compound & case & theory & remark & result \\
\hline
HCHO* on Mo(110) at an EtCp precoverage of 2.3 nm⁻² & simulation cell of 1.75 nm² in the surface plane & optB88-vdW//rev-vdW-DF2 & the same calculation in rev-vdW-DF2 missed its lab check on clean surfaces & E$_{ad}$ (negative = bound) -2.31 eV \\
iPrOH adsorbed on fluorinated monoclinic HfO2(001), with 7.6 bridging F per nm² & molecular adsorption, coverage 0.95 nm⁻² & rev-vdW-DF2//r2SCAN+rVV10 & not checked against measurements; one of several forms of this termination; the surface is metastable, as it has a lower form & energy of adsorption, negative when adsorption is favorable -1.45 eV \\
Ir(acac)(CO)2 adsorbed on Ir(111) precovered with 23.0 B per nm² & 1.61 nm² cell, acac: acetylacetonate & rev-vdW-DF2 & this method missed its lab check on clean surfaces; the layer has a lower arrangement that the search missed; the search may have missed a lower arrangement of the layer & E$_{ad}$ (negative = bound) -2.64 eV \\
WOCl$_{4}$ adsorbate on the clean (111) surface of rhodium & molecular adsorption, coverage 1.01 nm⁻² & r2SCAN+rVV10 & this method missed its lab check; partly dissociated, with a bond stretched by over 18%; at best metastable, as a reacted form is lower in r2SCAN+rVV10 & energy of adsorption, negative when adsorption is favorable -3.80 eV \\
Ru(acac)3 adsorbate on the (10$\bar{1}$5) face of Ru bearing an adlayer of 5.9 silicon atoms per square nanometer & 1.69 nm² cell, acac: acetylacetonate & r2SCAN+rVV10//rev-vdW-DF2 & the same calculation in rev-vdW-DF2 missed its lab check on clean surfaces & E$_{ad}$ (negative = bound) -2.24 eV \\